Compound; Symmetry; System; Theory; Remark; Electron affinity [eV]
(10-10)-oriented LuAgTe2 surface; P-3m1; 11.1 Å thick layer; r2SCAN; -; 4.2
(11-20)-oriented In2AlNAs2 surface; P3m1; 5.9 Å thick layer; PBEsol; -; 4.5
(100)-oriented AlBAs2 surface; P-4m2; 9.1 Å thick layer; r2SCAN+D3(BJ)-ATM; -; 4.6
(010)-oriented CaMgF4 surface; C2/c; 10.8 Å thick layer; HISS; -; 1.7
(11-20)-oriented InAl2BAs4 surface; R3m; 3.9 Å thick layer; r2SCAN; -; 3.6
(11-20)-oriented hexagonal CsVCl3 surface; P63/mmc; 10.8 Å thick layer; PBEsol; not the ground state; 2.8
(010)-oriented KTlO surface; C2/m; 7.2 Å thick layer; PBEsol+D3(BJ); -; 1.9
(010)-oriented Bi2O3 surface; Pbcn; 10.4 Å thick layer; r2SCAN; -; 2.2
(110)-oriented NaCl-type BaPo surface; -; 10.0 Å thick layer; SCAN+rVV10; -; 2.4
(11-20)-oriented LuBiO3 surface; R3c; 5.9 Å thick layer; PBEsol; -; 2.1
(010)-oriented MgHg2S3 surface; Imm2; 12.3 Å thick layer; r2SCAN; -; 4.9
CrSCl; Pmmn; 2D sheet, 1 layer thick; LDA+U; -; 6.1
ordered Mg0.5Zn0.5Sn2O3; Cm; 2D sheet, 2-layer slab; HSE06+D3; doubtful; 3.1
SnPS3; R-3; 2D sheet, 2-layer slab; r2SCAN+rVV10; -; 4.1
W2Mo3Se10; -; Te substituting for Se (site 2 of 5) in a sheet, 1 in 20; PBEsol; doubtful; 3.6
CaMgP2Se6; -; neutral Mg-on-Se antisite defect in a sheet, supercell size: 30 atoms; PBEsol; doubtful; 4.4
(010)-oriented ordered In0.5Ga1.5NSb surface; Cm; 9.5 Å thick layer; rev-vdW-DF2; -; 4.4
(010)-oriented Cd2ZnTe3 surface; Cc; 13.5 Å thick layer; r2SCAN; -; 3.7
ordered Hf0.75Ti0.25S0.5Se1.5; C2/m; 2D sheet, 2-layer slab; HSE06+D3; -; 5.1
(010)-oriented IrSiTe surface; P21/c; 12.5 Å thick layer; PBEsol; -; 4.8
CrSeBr; -; Se-site Sb in a sheet, 1 out of 12; r2SCAN; doubtful; 5.7
(11-20)-oriented HgSbP surface; P3m1; 7.7 Å thick layer; EV93; -; 3.4
CsBr3; R-3m; (11-20) surface, 16.0 Å film; HSE06; -; 3.9
InTaOBr4; C2; sheet, 1 layer; r2SCAN+rVV10; -; 5.1
(110)-oriented Sr2RuH6 surface; Fm-3m; 10.6 Å thick layer; TM; -; 1.9
(001)-oriented V2TiO5 surface; Cmcm; 4.9 Å thick layer; HSE06; -; 2.7
MgHfAs2; R3m; (11-20) surface, 7.6 Å film; HSE06; -; 4.1
CaNiAsN; P4/nmm; (100) surface, 3.7 Å film; r2SCAN; -; 3.2
InSnSe3; P-31m; sheet, 1 layer; PBEsol+D3(BJ); -; 4.7
(010)-oriented FrRbCu2Te2 surface; Cm; 6.5 Å thick layer; r2SCAN; -; 2.1
(11-20)-oriented ordered CsYS1.5Te0.5 surface; P3m1; 4.1 Å thick layer; HSE06; -; 1.9
Mg2Zn3S3Te2; R3m; (11-20) surface, 4.1 Å film; r2SCAN; -; 2.7